{"formula": "amorphous InGaZnO4 (a-InGaZnO4)", "case": "O atom (bonded to 3 In and 1 Zn; 3.08 Å from the defect) at interstitial H (charge +1; as a hydroxyl; nearest metals Ga at 2.3 Å, Zn at 2.6 Å, In at 2.8 Å, In at 2.9 Å and In at 3.0 Å)", "xc": "LAK on r2SCAN geometries", "remark": "such values missed their lab check; a learned potential made the glass; includes a lasting rearrangement of the glass", "nuclear quadrupole coupling constant C_Q of ¹⁷O [MHz]": -1.52}